Simulation summary

Calculations on tantalum arsenide (Ta2As) in Pnma with r²SCAN yield a formation energy per atom of -0.37 eV per atom.

With r2SCAN+U, we obtain for sodium nickel indium fluoride (NaNiInF6) in P321 a formation energy per atom of -2.70 eV per atom.

Calculations on rubidium strontium ruthenium oxide (RbSrRuO4) in P4/nmm with r²SCAN yield a formation energy per atom of -1.92 eV per atom.

Calculations on Cu2TiI2Cl3 in Cmcm with r2SCAN+rVV10 yield a formation energy per atom of -1.06 eV per atom.

Calculations on lead cadmium fluoride (PbCdF6) in R-3 with r²SCAN yield a formation energy per atom of -2.24 eV per atom.

Calculations on rock salt AgCl in Fm-3m with HSEsol yield a formation energy per atom of -0.58 eV per atom. Experimentally, it has a formation enthalpy of -127.1 kJ/mol (chlorargyrite, 298.15 K).

Calculations on TlInI2 in Amm2 with r2SCAN+rVV10 yield a formation energy per atom of -0.62 eV per atom.

With r2SCAN+D4, we obtain for PH3Cl3I in P-1 a formation energy per atom of -0.37 eV per atom.